When the band of the skeletal bend at N bonded to two C and Hf (mixed with the skeletal bend at Hf bonded to three N and two O; the lower in wavenumber of 2 such; 2 modes per cell) at the reacting site after the step O-H* + Hf(NEtMe)4 → O-Hf(NEtMe)3* + HNEtMe on α-cristobalite SiO2(101) with 4.9 single silanols per nm² (1.6 nm² cell) is calculated with r2SCAN+rVV10 (remark: such values missed their lab check in r2SCAN+rVV10; the product may have lower forms; less sure, as it couples to atoms that were held), the harmonic wavenumber of the lowest mode in the band is 432 1/cm and the highest harmonic frequency in the band is 438 1/cm.